Calculations on an In atom (bonded to 5 O at 2.07 to 2.18 Å) in amorphous In-Zn oxide (In:Zn = 1:1) (defect-free, quenched sample 3) with r2SCAN meta-GGA (remark: such values missed their lab check, which had only other elements; a learned potential made the glass) yield a quadrupole coupling C_Q of ¹¹⁵In of 278 MHz and a field-gradient asymmetry η of 0.52.
Calculations on an In atom (bonded to 6 O; 3.85 Å from the defect) at interstitial H (charge -1; as H on metal; nearest metals In at 1.7 Å, Zn at 3.2 Å, Ga at 3.4 Å, Ga at 3.7 Å and Zn at 3.8 Å) in underdense amorphous InGaZnO4 of density 4.75 g/cm³ with HSE06 on r²SCAN geometries (remark: such values missed their lab check, which had only other elements; a learned potential made the glass; usually not the lowest form at this charge) yield a quadrupole coupling C_Q of ¹¹⁵In of 407 MHz.
Calculations on an In atom (bonded to 6 O at 2.09 to 2.31 Å) in amorphous In-Ga-Zn-O (In:Ga:Zn = 10:1:1) (pristine, quenched model 4) with LAK on r²SCAN geometries (remark: such values missed their lab check, which had only other elements; a learned potential made the glass) yield a quadrupole coupling C_Q of ¹¹⁵In of -219 MHz.
Calculations on an In atom (with a share of the trapped electrons; neighbours O at 2.08, 2.22, 2.28 and 2.59 Å; nearest metal In at 2.84 Å; 2.0 Å from the defect) at an O vacancy (charge 0; the missing O was bonded to 3 In and 1 Ga; nearest metals In at 2.0 Å, In at 2.1 Å, In at 2.3 Å, Ga at 2.6 Å and In at 3.5 Å) in amorphous In-Ga-Zn-O (In:Ga:Zn = 5:1:3) with HSE06 on r²SCAN geometries (remark: such values missed their lab check, which had only other elements; a learned potential made the glass; it may ionize in a larger cell) yield a quadrupole coupling C_Q of ¹¹⁵In of -403 MHz and a field-gradient asymmetry η of 0.59.
Calculations on an In atom (bonded to 5 O; 3.58 Å from the defect) at an O vacancy holding one H (charge +1; as H on metal; the missing O was bonded to 1 In and 2 Zn; nearest metals In at 1.8 Å, Zn at 2.1 Å, Zn at 2.7 Å, In at 3.6 Å and In at 3.6 Å) in amorphous oxide of In and Zn in the atomic ratio 5:1 with r2SCAN meta-GGA (remark: such values missed their lab check, which had only other elements; a learned potential made the glass) yield a quadrupole coupling C_Q of ¹¹⁵In of -65 MHz and a field-gradient asymmetry η of 0.83.
Calculations on an In atom (bonded to 6 O; 3.98 Å from the defect) at an O vacancy holding two H (charge 0; as two H on metals; the missing O was bonded to 2 In and 1 Ga; nearest metals Ga at 1.9 Å, In at 2.1 Å, In at 2.2 Å, Ga at 3.6 Å and In at 3.7 Å) in amorphous In-Ga oxide (In:Ga = 1:1) with HSE06 on r²SCAN geometries (remark: such values missed their lab check, which had only other elements; a learned potential made the glass) yield a quadrupole coupling C_Q of ¹¹⁵In of 243 MHz.
With r2SCAN meta-GGA, we obtain for an In atom (bonded to 5 O at 2.10 to 2.30 Å) in amorphous In-Ga-Zn oxide (In:Ga:Zn = 4:2:3) (defect-free, quenched sample 6) (remark: such values missed their lab check, which had only other elements; a learned potential made the glass) a quadrupole coupling C_Q of ¹¹⁵In of 217 MHz and a field-gradient asymmetry η of 0.62.
With HSE06 on r²SCAN geometries, we obtain for an In atom (bonded to 5 O; 2.69 Å from the defect) at interstitial H (charge +1; as a hydroxyl; nearest metals Zn at 2.4 Å, Ga at 2.5 Å, In at 2.7 Å, Zn at 2.8 Å and Ga at 3.1 Å) in amorphous In-Ga-Zn-O (In:Ga:Zn = 2:1:1) (remark: such values missed their lab check, which had only other elements; a learned potential made the glass) a quadrupole coupling C_Q of ¹¹⁵In of -501 MHz.
Calculations on an In atom (bonded to 6 O; to 5 O without the defect; 3.53 Å from the defect) at interstitial H (charge -1; as a hydroxyl; nearest metals Zn at 2.3 Å, Ga at 2.5 Å, In at 2.7 Å, In at 2.7 Å and In at 2.7 Å) in amorphous In-Ga-Zn oxide (In:Ga:Zn = 3:2:1) with HSE06 on r²SCAN geometries (remark: such values missed their lab check, which had only other elements; a learned potential made the glass; it may ionize in a larger cell; metals trap two of the electrons, and in HSE06 such forms are almost never as stable as charge +1; includes a lasting rearrangement of the glass) yield a quadrupole coupling C_Q of ¹¹⁵In of 177 MHz.
Calculations on an In atom (bonded to 6 O; 3.82 Å from the defect) at an O vacancy (charge +2; the missing O was bonded to 3 In and 2 Zn; nearest metals Zn at 2.2 Å, In at 2.4 Å, In at 2.4 Å, Zn at 2.4 Å and In at 2.6 Å) in amorphous oxide of In and Zn in the atomic ratio 1:2 with r2SCAN meta-GGA (remark: such values missed their lab check, which had only other elements; a learned potential made the glass) yield a quadrupole coupling C_Q of ¹¹⁵In of 55 MHz and a field-gradient asymmetry η of 0.48.
With r2SCAN meta-GGA, we obtain for an In atom (bonded to 5 O at 2.04 to 2.33 Å) in amorphous In-Ga-Zn-O (In:Ga:Zn = 4:1:1) (pristine, quenched model 4) (remark: such values missed their lab check, which had only other elements; a learned potential made the glass) a quadrupole coupling C_Q of ¹¹⁵In of -311 MHz and a field-gradient asymmetry η of 0.30.
Calculations on an In atom (bonded to 6 O; 2.54 Å from the defect) at interstitial H (charge -1; as a hydroxyl; nearest metals Ga at 2.4 Å, Zn at 2.5 Å, Zn at 2.5 Å, In at 2.5 Å and Zn at 2.6 Å) in amorphous In-Ga-Zn-O (In:Ga:Zn = 2:1:3) with HSE06 on r²SCAN geometries (remark: such values missed their lab check, which had only other elements; a learned potential made the glass; it may ionize in a larger cell; metals trap two of the electrons, and in HSE06 such forms are almost never as stable as charge +1; includes a lasting rearrangement of the glass) yield a quadrupole coupling C_Q of ¹¹⁵In of 177 MHz.
Calculations on an In atom (bonded to 5 O; 2.59 Å from the defect) at an O vacancy holding two H (charge +2; as one H on metal and a hydroxyl; the missing O was bonded to 4 In; nearest metals In at 1.9 Å, In at 2.2 Å, In at 2.3 Å, In at 2.5 Å and In at 3.7 Å) in amorphous In2O3 with r2SCAN meta-GGA (remark: such values missed their lab check, which had only other elements; a learned potential made the glass; the sign means little, as η is near 1) yield a quadrupole coupling C_Q of ¹¹⁵In of 260 MHz and a field-gradient asymmetry η of 0.97.
Calculations on an In atom (with a share of the trapped electrons; neighbours O at 2.07, 2.11, 2.14 and 2.50 Å; nearest metal Ga at 2.78 Å; 1.57 Å from the defect) at an O vacancy (charge 0; the missing O was bonded to 2 In and 1 Ga; nearest metals In at 1.6 Å, Ga at 1.9 Å, In at 2.0 Å, Ga at 3.2 Å and Ga at 3.2 Å) in amorphous In-Ga-Zn-O (In:Ga:Zn = 1:3:2) with r2SCAN meta-GGA (remark: such values missed their lab check, which had only other elements; a learned potential made the glass) yield a quadrupole coupling C_Q of ¹¹⁵In of -167 MHz and a field-gradient asymmetry η of 0.53.
Calculations on an In atom (bonded to 6 O at 2.07 to 2.25 Å) in amorphous oxide of In and Zn in the atomic ratio 1:3 (pristine, quenched model 1) with LAK on r²SCAN geometries (remark: such values missed their lab check, which had only other elements; a learned potential made the glass) yield a quadrupole coupling C_Q of ¹¹⁵In of -210 MHz.
With HSE06 on r²SCAN geometries, we obtain for an In atom (bonded to 5 O at 2.04 to 2.24 Å) (the lower in coupling of 2 such) in amorphous oxide of In and Zn in the atomic ratio 2:1 (pristine, quenched model 2) (remark: such values missed their lab check, which had only other elements; a learned potential made the glass) a quadrupole coupling C_Q of ¹¹⁵In of 121 MHz.
With r²SCAN with semicore states, we obtain for an In atom (bonded to 6 O at 2.07 to 2.38 Å) in amorphous oxide of In and Ga in the atomic ratio 3:1 (pristine, quenched model 2) (remark: such values missed their lab check, which had only other elements; a learned potential made the glass) a quadrupole coupling C_Q of ¹¹⁵In of 126 MHz.
With r2SCAN meta-GGA, we obtain for an In atom (bonded to 5 O and 1 H; to 6 O without the defect; 1.92 Å from the defect) at an O vacancy holding one H (charge -1; as H on metal; the missing O was bonded to 1 In, 2 Ga and 1 Zn; nearest metals Ga at 1.7 Å, Ga at 1.7 Å, Zn at 1.9 Å, In at 2.6 Å and Ga at 3.2 Å) in amorphous In-Ga-Zn-O (In:Ga:Zn = 1:3:6) (remark: such values missed their lab check, which had only other elements; a learned potential made the glass; metals trap two of the electrons, and in HSE06 such forms are almost never as stable as charge +1) a quadrupole coupling C_Q of ¹¹⁵In of -236 MHz and a field-gradient asymmetry η of 0.51.
With LAK on r²SCAN geometries, we obtain for an In atom (bonded to 5 O and 1 H; to 6 O without the defect; 2.08 Å from the defect) at an O vacancy holding one H (charge -1; as H on metal; the missing O was bonded to 3 In and 1 Zn; nearest metals In at 1.7 Å, In at 2.1 Å, In at 2.5 Å, In at 2.7 Å and Zn at 3.7 Å) in amorphous In-Ga-Zn oxide (In:Ga:Zn = 3:1:2) (remark: such values missed their lab check, which had only other elements; a learned potential made the glass; it may ionize in a larger cell; metals trap two of the electrons, and in HSE06 such forms are almost never as stable as charge +1) a quadrupole coupling C_Q of ¹¹⁵In of -174 MHz.
Calculations on an In atom (bonded to 6 O; to 5 O without the defect; 2.79 Å from the defect) at interstitial H (charge -1; as a hydroxyl; nearest metals Zn at 2.3 Å, In at 2.6 Å, Ga at 2.7 Å, In at 2.8 Å and Ga at 2.8 Å) in amorphous In-Ga-Zn-O (In:Ga:Zn = 1:1:4) with LAK on r²SCAN geometries (remark: such values missed their lab check, which had only other elements; a learned potential made the glass; it may ionize in a larger cell; metals trap two of the electrons, and in HSE06 such forms are almost never as stable as charge +1) yield a quadrupole coupling C_Q of ¹¹⁵In of -290 MHz.
Calculations on an In atom (bonded to 5 O; 3.28 Å from the defect) at interstitial H (charge -1; as H on metal; nearest metals Ga at 1.6 Å, Ga at 1.7 Å, Ga at 2.9 Å, Ga at 3.1 Å and Ga at 3.2 Å) in amorphous In-Ga-Zn-O (In:Ga:Zn = 1:4:1) with LAK on r²SCAN geometries (remark: such values missed their lab check, which had only other elements; a learned potential made the glass; usually not the lowest form at this charge) yield a quadrupole coupling C_Q of ¹¹⁵In of -220 MHz.
With LAK on r²SCAN geometries, we obtain for an In atom (bonded to 7 O; to 6 O without the defect; 2.75 Å from the defect) at interstitial H (charge +1; as a hydroxyl; nearest metals In at 2.5 Å, In at 2.7 Å, In at 2.7 Å, In at 2.7 Å and Zn at 2.7 Å) in amorphous In-Ga-Zn-O (In:Ga:Zn = 2:2:1) (remark: such values missed their lab check, which had only other elements; a learned potential made the glass; includes a lasting rearrangement of the glass; the sign means little, as η is near 1) a quadrupole coupling C_Q of ¹¹⁵In of 115 MHz.
With LAK on r²SCAN geometries, we obtain for an In atom (bonded to 4 O; to 6 O without the defect; 2.59 Å from the defect) at an O vacancy (charge 0; the missing O was bonded to 3 In and 2 Zn; nearest metals In at 1.5 Å, Zn at 2.2 Å, Zn at 2.3 Å, In at 2.6 Å and In at 2.6 Å) in amorphous oxide of In and Zn in the atomic ratio 1:5 (remark: such values missed their lab check, which had only other elements; a learned potential made the glass) a quadrupole coupling C_Q of ¹¹⁵In of 103 MHz.
With LAK on r²SCAN geometries, we obtain for an In atom (bonded to 5 O; 2.47 Å from the defect) at an O vacancy (charge 0; the missing O was bonded to 2 In and 2 Zn; nearest metals Zn at 1.7 Å, In at 1.8 Å, In at 2.5 Å, Zn at 2.6 Å and Zn at 3.5 Å) in amorphous In-Ga-Zn-O (In:Ga:Zn = 1:1:2) (remark: such values missed their lab check, which had only other elements; a learned potential made the glass) a quadrupole coupling C_Q of ¹¹⁵In of 213 MHz.
With HSE06 on r²SCAN geometries, we obtain for an In atom (bonded to 5 O; 3.67 Å from the defect) at an O vacancy (charge +2; the missing O was bonded to 1 In, 1 Ga and 1 Zn; nearest metals Zn at 2.3 Å, Ga at 2.7 Å, In at 3.0 Å, In at 3.1 Å and Ga at 3.4 Å) in amorphous In-Ga-Zn-O (In:Ga:Zn = 2:1:2) (remark: such values missed their lab check, which had only other elements; a learned potential made the glass) a quadrupole coupling C_Q of ¹¹⁵In of 291 MHz.
With r2SCAN meta-GGA, we obtain for an In atom (bonded to 6 O; 3.38 Å from the defect) at an O vacancy (charge +2; the missing O was bonded to 2 In and 1 Ga; nearest metals Ga at 1.8 Å, In at 2.5 Å, In at 2.6 Å, In at 2.9 Å and In at 3.4 Å) in amorphous oxide of In and Ga in the atomic ratio 2:1 (remark: such values missed their lab check, which had only other elements; a learned potential made the glass; includes a lasting rearrangement of the glass) a quadrupole coupling C_Q of ¹¹⁵In of 172 MHz and a field-gradient asymmetry η of 0.54.